Computed values

With CCSD(T)-corrected RPA+rSE//r2SCAN+rVV10, we obtain for EtOH adsorbed on Si(111), with one H on each top Si atom (not dissociated, surface concentration 0.87E14 cm-2) (remark: not checked against measurements) an adsorption energy, negative when adsorption is favourable of -0.20 eV.
Calculations on Ti(NEtMe)4 adsorbed on α-cristobalite SiO2(101) with 4.9 single silanols per nm² (not dissociated, surface concentration 0.61E14 cm-2) with HSE06-D3//r2SCAN+rVV10 (remark: the same calculation in r2SCAN+rVV10 missed its lab check; at best metastable, as a reacted form is lower in r2SCAN+rVV10) yield an adsorption energy, negative when adsorption is favourable of -1.23 eV.
With r2SCAN+rVV10, we obtain for TiCl4 over fluorinated m-HfO2(001) (7.6 F_br per nm²) (not dissociated, surface concentration 0.95E14 cm-2) (remark: not checked against measurements; one of several forms of this termination; the surface is metastable, as it has a lower form) an adsorption energy, negative when adsorption is favourable of -2.08 eV.
Calculations on AlF on Rh(211) with RPBE//rev-vdW-DF2 (remark: the same calculation in rev-vdW-DF2 missed its lab check) yield a surface binding energy of the adsorbate, E_b (negative if bound) of -3.40 eV and a formation energy referenced to solid Al and gas-phase HF and H2 of -3.34 eV.